First-principles data

Within r2SCAN+rVV10, one Sn atom on a free-standing pristine MoS₂ monolayer with the trigonal prismatic 1H structure (remark: this method missed its lab check) is found to have a depth of the deepest binding site below the free-atom energy (positive if bound) of 1.19 eV, an energy at the top of the pass-through barrier, relative to the atom far from the sheet of 5.03 eV, a formation energy at the most stable site, referenced to bulk Sn of 2.20 eV and a transition-state energy of through-layer migration, bulk tin as reference of 8.42 eV. one Zn atom on free-standing monolayer 1H-WS2 with a vacancy of one W and all its six S neighbours was studied in rev-vdW-DF2 on r2SCAN+rVV10 geometries (remark: the same calculation in r2SCAN+rVV10 missed its lab check; the empty opening is metastable), where its depth of the deepest binding site below the free-atom energy (positive if bound) equals 3.77 eV and its relative energy of the deepest site (zero: adatom on pristine sheet) equals -3.63 eV. Within RPBE on rescaled r2SCAN geometries, the W_Al-N_i pair in aluminum (Al) (space group Fm-3m) (108-atom host supercell, defects separated by 2.08 Å, no host atom adjacent to both, 3 aluminum atoms next to the nitrogen) (remark: not checked against measurements; takes r2SCAN's k-mesh correction, which is too large for this functional; the interaction reaches far, so further shells and periodic images may matter) is found to have a binding energy (positive for attraction) of -0.650 eV. single Ru atom on unsupported 1H-phase WSe₂ monolayer with a W vacancy and three of the Se atoms bonded to it also missing, cut from the upper face was studied in RPBE on r2SCAN+rVV10 geometries (remark: the same calculation in r2SCAN+rVV10 missed its lab check), where its depth of the deepest binding site below the free-atom energy (positive if bound) equals 6.50 eV, its energy at the top of the pass-through barrier, relative to the atom far from the sheet equals -5.17 eV, its relative energy of the deepest site (zero: adatom on pristine sheet) equals -4.90 eV and its transition-state energy for passing through the sheet, relative to an adatom on the pristine sheet equals -3.56 eV.